DFT results

Q: What does PET-OMat-S+D3(BJ) (machine-learned potential) give for the Ge(Ti) defect in cubic TiS2 (on 1 of 16 sublattice sites)?
A: The substitution energy is 3.6 eV.

Q: What does SCAN+rVV10 give for the Gd(In) defect in delafossite CuInO2 (on 1 of 7 sublattice sites) (remark: doubtful: it includes the strain energy of another functional's geometry)?
A: The substitution energy is -4.3 eV.

Task: estimate the BEEF-vdW result for Br substituting for B in AlB2-type MgB2 (P6/mmm) (1 in 48) (remark: doubtful: it includes the strain energy of another functional's geometry).
Answer: substitution energy 3.3 eV

Q: What does TM give for the C(O) defect in zircon-type ZrSiO4 (on 1 of 24 sublattice sites) (remark: doubtful: it includes the strain energy of another functional's geometry)?
A: The substitution energy is 8.5 eV.

Q: What does DFT (r2SCAN) give for Pt substituting for Ge in Hf2Ge (I4/mcm) (1 in 8) (remark: doubtful: it includes the strain energy of another functional's geometry)?
A: The substitution energy is 0.4 eV.

Task: estimate the DFT-PBEsol result for the Nb(Mo) defect in monoclinic La2 Mo1 O6 (P2_1/c) (on 1 of 4 sublattice sites).
Answer: substitution energy -0.2 eV

Task: estimate the rev-vdW-DF2 result for the Zn(In) defect in orthorhombic Bi1 In2 Pd8 (Cmmm) (on 1 of 6 sublattice sites) (remark: doubtful: it includes the strain energy of another functional's geometry).
Answer: substitution energy 0.6 eV

Task: estimate the DFT-PBEsol result for the Te(I) defect (site 1 of 2) in orthorhombic Cr1 Cs1 I3 (Pbcn) (on 1 of 24 sublattice sites).
Answer: substitution energy 0.9 eV